First-principles data

amorphous Ga-Zn oxide (Ga:Zn = 5:1), Ga atom (bonded to 4 O; 2.30 Å from the defect) at interstitial H (charge -1; as a hydroxyl; nearest metals Ga at 2.3 Å, Zn at 2.4 Å, Ga at 2.5 Å, Ga at 2.6 Å and Ga at 2.7 Å); DFT (r2SCAN) (remark: not checked against measurements; a learned potential made the glass; metals trap two of the electrons, and in HSE06 such forms are almost never as stable as charge +1; includes a lasting rearrangement of the glass; without the cell's charged background, about 0.2 eV higher per unit of positive charge; with the core hole its sign may differ); initial-state Ga 1s core-level binding energy shift relative to the Ga average in the defect-free film 0.71 eV; Ga 1s binding energy shift without final-state effects, relative to the same atom in the absence of the defect 0.30 eV
reaction Mg(SH)2(g) + e⁻ → Mg(SH)⁻(g) + SH(g); ωB97M-V//ωB97X-D3(BJ) (remark: not checked against measurements); thermochemical onset at 0 K 2.15 eV